Computed values

[DFT-PBEsol] HfPtGe (P-62m): formation energy from the elements = -0.9 eV/atom
[optB86b-vdW] La8Ag2Al (C2/m), (110) surface, 9.8 Å film: density of states N(E) averaged over approximately EF ± 0.2 eV = 1.409 states/eV per atom